First-principles data

compound	symmetry	functional	E_f [eV per atom]
YNi5Ge3	Cmcm	DFT-r2SCAN	-0.48
Cs2Zr2O5	P-6m2	DFT-r2SCAN	-2.96